With DFT-r2SCAN, we obtain for rhombohedral CaHf2Be3 (No. 166) a magnetic moment of 0.00 μB per atom.

With DFT-r2SCAN, we obtain for orthorhombic NbMoN3 (No. 63) (remark: the magnetic order is undecided) a magnetic moment of 0.03 μB per atom.

Calculations on hexagonal Ta4CN3H3 (No. 187) with DFT-r2SCAN yield a magnetic moment of 0.00 μB per atom.

Calculations on hexagonal Ba4C26F5 (No. 174) with DFT-r2SCAN yield a magnetic moment of 0.00 μB per atom.

With DFT-r2SCAN, we obtain for trigonal LiB6N4 (No. 147) (remark: the magnetic order is undecided) a magnetic moment of 0.01 μB per atom.

With DFT-r2SCAN, we obtain for cubic BaPd6O8 (No. 225) (remark: the magnetic order is undecided) a magnetic moment of 0.11 μB per atom.

Calculations on cubic YNi4In (No. 216) with DFT-r2SCAN yield a magnetic moment of 0.00 μB per atom.

With DFT-r2SCAN, we obtain for orthorhombic BaSrPt2O6 (No. 59) a magnetic moment of 0.00 μB per atom.

With DFT-r2SCAN, we obtain for tetragonal CsY2Ru6Ge4As2 (No. 139) a magnetic moment of 0.00 μB per atom.

With r2SCAN+rVV10, we obtain for TlCu3S2 (P-3m1) a magnetic moment of 0.00 μB per atom.

Calculations on monoclinic In14Ga13Sn2P27 (No. 6) with r2SCANh yield a magnetic moment of 0.00 μB per atom.

With r2SCAN+rVV10, we obtain for La2TaRu3 (R-3m) (remark: the magnetic order is undecided) a magnetic moment of 0.09 μB per atom.

With r2SCAN+rVV10, we obtain for GdIn31As32 (P-43m) (remark: the magnetic order is undecided) a magnetic moment of 0.11 μB per atom.

Calculations on rhombohedral Cu2Ga (No. 160) with DFT-PBEsol yield a magnetic moment of 0.00 μB per atom.

With DFT-r2SCAN, we obtain for tetragonal Ni8Pt8B (No. 139) a magnetic moment of 0.49 μB per atom.

Calculations on orthorhombic ThCo2AsN (No. 63) with DFT-r2SCAN yield a magnetic moment of 0.00 μB per atom.